Calculated properties

Compound & Space group & Theory & Remark & Highest Γ-point phonon frequency [cm^-1] \\
\hline
Mg3Cu2In & P4/mmm & SG4 & without LO-TO splitting & 266 \\
rhombohedral Ca$_2$GeI$_6$ & R$\bar{3}$m & rVV10 & without LO-TO splitting & 229 \\